Computed values

PbSnSi2O8 (Cmmm)
functional: LMBJ
electron effective mass m*: 0.31 m_e